Simulation summary

Ca2Ni7B3 in P6/mmm, #191 was studied in DFT-PBE, where its net magnetization equals 0.00 μB per atom.
Within DFT-r2SCAN, MgMnGe2O6 in C2/c, #15 is found to have a net magnetization of 0.00 μB per atom.
NaV3Ni2O8 in Cm, #8 was studied in PBE+U, where its net magnetization equals 0.14 μB per atom.
CrZrCN in R3m (-1.5% biaxial strain in the (0001) plane) was studied in DFT-PBEsol (remark: not the ground state), where its net magnetization equals 0.50 μB per atom.